NaAlTi3O8 (Cm); at 0 K, r2SCAN; maximum clamped Pockels coefficient r^S 10.96 pm/V; maximum clamped electro-optic figure of merit n³r/ε (ε along the field) 4.40 pm/V; max. n³r^S 115.3 pm/V
Sr3GeSe3S (R3m); at 0 K, r2SCAN+rVV10; maximum clamped Pockels coefficient r^S 11.95 pm/V; clamped Pockels figure of merit n³r maximised over direction 168.3 pm/V; maximum clamped EO figure of merit n³r/εr (εr in the field direction) 13.85 pm/V
NaAgTa2O6 (R3); at 0 K, r2SCAN; maximum clamped Pockels coefficient r^S 86.01 pm/V; clamped Pockels figure of merit n³r maximised over direction 1024.7 pm/V; maximum clamped EO figure of merit n³r/εr (εr in the field direction) 4.93 pm/V
KYGeS4 (P21); at 0 K, r2SCAN+rVV10; maximum clamped Pockels coefficient r^S 3.67 pm/V; max. n³r^S 38.6 pm/V; maximum clamped electro-optic figure of merit n³r/ε (ε along the field) 3.58 pm/V
KLiZnS2 (I-4m2); at 0 K, r2SCAN; maximum clamped Pockels coefficient r^S 1.35 pm/V; maximum clamped EO figure of merit n³r/εr (εr in the field direction) 1.45 pm/V; clamped Pockels figure of merit n³r maximised over direction 11.8 pm/V
TlIO3 (R3m); at 0 K, r2SCAN; maximum clamped Pockels coefficient r^S 4.63 pm/V; clamped Pockels figure of merit n³r maximised over direction 36.5 pm/V; maximum clamped EO figure of merit n³r/εr (εr in the field direction) 2.92 pm/V
LiInGeTe4 (Pc); at 0 K, r2SCAN+rVV10; maximum clamped Pockels coefficient r^S 13.01 pm/V; max. n³r^S 346.1 pm/V; maximum clamped electro-optic figure of merit n³r/ε (ε along the field) 29.34 pm/V
KHSe (R3m); at 0 K, r2SCAN+rVV10; maximum clamped Pockels coefficient r^S 2.38 pm/V; clamped Pockels figure of merit n³r maximised over direction 12.6 pm/V; maximum clamped EO figure of merit n³r/εr (εr in the field direction) 2.45 pm/V
Y2P4O13 (C2221); at 0 K, r2SCAN; maximum clamped Pockels coefficient r^S 0.05 pm/V; maximum clamped EO figure of merit n³r/εr (εr in the field direction) 0.03 pm/V; clamped Pockels figure of merit n³r maximised over direction 0.2 pm/V